{"formula": "Sn2Mg4Ca(10-17) surface", "sg": "No. 166", "xc": "r2SCAN meta-GGA", "remark": "on (10−17), N next to Mg, H to Sn", "E_ads(dissociated NH3, adjacent fragments, r2SCAN) [eV]": -1.04}
{"formula": "SnTl2Sr3(131) surface", "sg": "No. 65", "xc": "r2SCAN meta-GGA", "remark": "on (131), N next to Sr, H to Sn", "E_ads(dissociated NH3, adjacent fragments, r2SCAN) [eV]": -0.63}
{"formula": "ErTl7", "sg": "Fm-3m", "case": "(111) surface", "xc": "r2SCAN meta-GGA", "remark": "on the ErTl3 side of (111), next to Er", "E_ads(dissociated NH3, adjacent fragments, r2SCAN) [eV]": -0.28}
{"formula": "NbTi4N4(001) surface", "sg": "No. 87", "xc": "r2SCAN meta-GGA", "remark": "on (001), N next to Ti, H to Nb and Ti", "E_ads(dissociated NH3, adjacent fragments, r2SCAN) [eV]": -1.11}
{"formula": "Ca7Ge3O2(010) surface", "sg": "No. 65", "xc": "r2SCAN meta-GGA", "remark": "on (010), N next to Ca, H to Ge", "E_ads(dissociated NH3, adjacent fragments, r2SCAN) [eV]": -0.49}
{"formula": "TiAsTe(011) surface", "sg": "No. 71", "xc": "r2SCAN meta-GGA", "remark": "on (011), N next to Ti, H to As and Ti", "E_ads(dissociated NH3, adjacent fragments, r2SCAN) [eV]": 1.12}
{"formula": "Ni5ZrB2(103) surface", "sg": "No. 71", "xc": "r2SCAN meta-GGA", "remark": "on (103), next to Ni and Zr", "E_ads(dissociated NH3, adjacent fragments, r2SCAN) [eV]": -1.71}
{"formula": "SnAl2La2(010) surface", "sg": "No. 63", "xc": "r2SCAN meta-GGA", "remark": "on (010), next to La", "E_ads(dissociated NH3, adjacent fragments, r2SCAN) [eV]": -1.26}
{"formula": "Al2ZnTi(111) surface", "sg": "No. 123", "xc": "r2SCAN meta-GGA", "remark": "on (111), next to Al and Ti", "E_ads(dissociated NH3, adjacent fragments, r2SCAN) [eV]": -1.45}
{"formula": "NiFe3Mo6N2(110) surface", "sg": "No. 4", "xc": "r2SCAN meta-GGA", "remark": "on the FeNi side of (110), next to Fe and Mo", "E_ads(dissociated NH3, adjacent fragments, r2SCAN) [eV]": -1.83}
{"formula": "ZnTi4N2(130) surface", "sg": "No. 63", "xc": "r2SCAN meta-GGA", "remark": "on (130), N next to Ti, H to Ti and Zn", "E_ads(dissociated NH3, adjacent fragments, r2SCAN) [eV]": -2.00}
{"formula": "Ta2Sc2C3(31-1) surface", "sg": "No. 12", "xc": "r2SCAN meta-GGA", "remark": "on (31−1), next to Sc and Ta", "E_ads(dissociated NH3, adjacent fragments, r2SCAN) [eV]": -2.18}
{"formula": "Mn2VGa", "sg": "Fm-3m", "case": "(110) surface", "xc": "r2SCAN meta-GGA", "remark": "on (110), next to Mn and V", "E_ads(dissociated NH3, adjacent fragments, r2SCAN) [eV]": -1.98}
{"formula": "cubic Laves phase Ni2Hf(311) surface", "xc": "r2SCAN meta-GGA", "remark": "on (311), next to Hf and Ni", "E_ads(dissociated NH3, adjacent fragments, r2SCAN) [eV]": -2.22}
{"formula": "Ni2ZrSi2(001) surface", "sg": "No. 139", "xc": "r2SCAN meta-GGA", "remark": "on the Zr side of (001), next to Zr", "E_ads(dissociated NH3, adjacent fragments, r2SCAN) [eV]": -1.93}
{"formula": "AlFeNb(100) surface", "sg": "No. 38", "xc": "r2SCAN meta-GGA", "remark": "on the Nb side of (100), N next to Al and Nb, H to Nb", "E_ads(dissociated NH3, adjacent fragments, r2SCAN) [eV]": -1.70}
{"formula": "Nb4O5(010) surface", "sg": "No. 65", "xc": "r2SCAN meta-GGA", "remark": "on (010), N next to Nb, H to O", "E_ads(dissociated NH3, adjacent fragments, r2SCAN) [eV]": 0.55}
{"formula": "YCoSn", "sg": "Pnma", "case": "(101) surface", "xc": "r2SCAN meta-GGA", "remark": "on (101), next to Co and Y", "E_ads(dissociated NH3, adjacent fragments, r2SCAN) [eV]": -1.68}
{"formula": "Mn2GdGe2(001) surface", "sg": "No. 139", "xc": "r2SCAN meta-GGA", "remark": "on the Gd side of (001), next to Gd", "E_ads(dissociated NH3, adjacent fragments, r2SCAN) [eV]": -1.74}
{"formula": "Ba2KO(001) surface", "sg": "No. 67", "xc": "r2SCAN meta-GGA", "remark": "on (001), N next to Ba, H to Ba and K", "E_ads(dissociated NH3, adjacent fragments, r2SCAN) [eV]": -1.54}
{"formula": "AuLa4Ge3(001) surface", "sg": "No. 25", "xc": "r2SCAN meta-GGA", "remark": "on the first side of (001), N next to La, H to Au", "E_ads(dissociated NH3, adjacent fragments, r2SCAN) [eV]": -1.41}
{"formula": "Ti2CoS4(201) surface", "sg": "No. 12", "xc": "r2SCAN meta-GGA", "remark": "on (201), nearest to S and Ti", "E_ads(dissociated NH3, adjacent fragments, r2SCAN) [eV]": 0.39}
{"formula": "NiY5S4(001) surface", "sg": "No. 87", "xc": "r2SCAN meta-GGA", "remark": "on (001), next to Ni and Y", "E_ads(dissociated NH3, adjacent fragments, r2SCAN) [eV]": -2.39}
{"formula": "SnCoSc(101) surface", "sg": "No. 62", "xc": "r2SCAN meta-GGA", "remark": "on (101), next to Co and Sc", "E_ads(dissociated NH3, adjacent fragments, r2SCAN) [eV]": -1.48}
{"formula": "CoScSi(101) surface", "sg": "No. 62", "xc": "r2SCAN meta-GGA", "remark": "on (101), next to Co and Sc", "E_ads(dissociated NH3, adjacent fragments, r2SCAN) [eV]": -2.70}
{"formula": "La5Bi4Se", "sg": "Immm", "case": "(010) surface", "xc": "r2SCAN meta-GGA", "remark": "on (010), nearest to La", "E_ads(dissociated NH3, adjacent fragments, r2SCAN) [eV]": -0.97}